Simulation summary

When the reaction O-B(NMe2)2* + H2O → O-B(NMe2)(OH)* + HNMe2 (co-reactant's ligand exchange; following O-H* + B(NMe2)3 → O-B(NMe2)2* + HNMe2; the grafted B is bonded to one O of the surface) on α-cristobalite SiO2(101) at a hydroxyl coverage of 4.9 nm⁻² (one OH per silanol Si) (1.63 nm² cell) is calculated with r2SCAN+rVV10, the zero-point correction to the activation barrier (from the adsorbed state) is -0.03 eV, the zero-point correction to the transition-state energy (relative to the separated reactants) is 0.08 eV, the zero-point correction to the adsorption energy before reaction is 0.10 eV and the zero-point correction to the reaction energy (from the separated reactants to the separated products) is 0.06 eV.

We ran r2SCAN+rVV10 on the reaction CH3* + H* → CH4(g) (recombinative desorption) at the two atoms of the upper terrace's last dimer (Si-CH3 and Si-H) on H-covered Si(001)-(2×1) with rebonded SB step edges, apart from the reacting sites (4.73 nm² cell) (remark: a bare dimer is flat rather than buckled in some state) and found that its zero-point correction to the activation barrier is -0.09 eV and its zero-point correction to the reaction energy (to the separated products) is 0.00 eV.